DFT results

At the PET-OMAD-S (machine-learned potential) level, SnLa3 (#221) shows a frequency of the lowest Γ-point optical mode (negative values denote imaginary frequencies) of 67.84 cm-1.
According to r2SCAN+SOC, LiBiTi2O6 (R3) (-2% biaxial strain in the (0001) plane) has a strain energy E_s of 8.003 meV per atom and an average of the two in-plane principal stresses (tension taken as positive) of -5.723 GPa.
According to PET-MAD-S 1.6 (machine-learned potential), SrCaF4 (R-3m) has an average volume per atom of 15 Å^3/atom.
According to PBEsol, NbCuLi2O4 (#187) has a density of states within about 0.2 eV of the Fermi energy of 0.269 states/eV per atom.
According to r2SCAN, AgScSe2 (#19) (with the lattice vectors of LuAgSe2) has an average distance from each atom to its closest neighbor of 2.735 Å and a mean distance d_avg of the 6 nearest atoms from the Sc site of 2.792 Å.
At the PBEsol level, TaAlSr2O6 (#123) (with the lattice vectors of Sr2ScTaO6) (remark: doubtful) shows a harmonic mean of the directional hole effective masses of 1.381 m0.
At the LDA+U+SOC level, Ba2ZrTiO6 (Fm-3m) (-0.8% biaxial strain in the (110) plane) shows a strain energy E_s of 1.983 meV per atom and an average of the two in-plane principal stresses (tension taken as positive) of -3.035 GPa.
At the GFN1-xTB (tight binding) level, ordered W0.75Mo0.25Se2 (#187) (+1% biaxial strain parallel to (0001), zero out-of-plane strain) shows a harmonic mean of the directional hole effective masses of 0.757 m0, a strain energy E_s of 2.300 meV per atom and an average of the two in-plane principal stresses (tension taken as positive) of 1.867 GPa.
According to HSE03, ordered MnSe0.5Te0.5 (#115) (remark: not the ground state) has a magnetic moment of 2.5 μ_B/atom.
According to rev-vdW-DF2, W3N8 (#65) has an average volume per atom of 12 Å^3/atom.
According to PBEsol, Pt7Si4 (#44) has a unit cell dimension a of 3.730 Å, a lattice constant b of 12.01 Å, a unit cell dimension c of 7.134 Å, a crystallographic density D_x of 15.36 g/cm3, an average distance from each atom to its closest neighbor of 2.423 Å and a shortest Si–X distance (X in the first shell) of 2.358 Å.
At the PBEsol+D3 level, Si2GeO6 (#21) (ε_[100] = +2%, uniaxial) shows an average electron effective mass of 1.67 m0.
At the PBEsol level, TaRuRhCo (Pmmm) (+3% uniaxial strain along [010], other dimensions held) shows a frequency of the lowest Γ-point optical mode (negative values denote imaginary frequencies) of 120.0 cm-1.
At the PBE level, filled skutterudite Os4LaAs12 shows a unit cell dimension a of 8.635 Å, a crystallographic density D_x of 9.278 g/cm3 and an average distance from each atom to its closest neighbor of 2.522 Å. In experiments on it, a = 8.544 Å (filled skutterudite).
At the PET-OMAD-S+D3(BJ) (machine-learned potential) level, Cu2InAlO4 (P-3m1) (-1% biaxial strain in the (10-10) plane) shows an average volume per atom of 11 Å^3/atom.
According to r2SCAN, ZrAl2SrO6 (#123) has a harmonic mean of the directional hole effective masses of 0.811 m0.